Computed values

* mitrofanovite Pt₃Te₄, (0001) plane strained biaxially by +2%: PBE+D3(BJ) density of states within about 0.2 eV of the Fermi energy 0.339 states/eV per atom, strain energy per atom 9.685 meV per atom, mean in-plane normal stress in the tension-positive convention 3.385 GPa
* orthorhombic Ge₃Si₃N₈ (space group Imm2), (100) plane strained biaxially by +1.5%: r2SCAN computed minimum vertical band gap 2.651 eV
* Ga4TeSe3 (space group P3m1): PBE+D3(BJ) minimum optical phonon frequency ω_min at the Γ point (imaginary modes negative) 19.07 cm^-1
* rhombohedral BiNbLi₂O₆ (space group R3), (0001) plane strained biaxially by +1.2%: PBE computed minimum vertical band gap 1.510 eV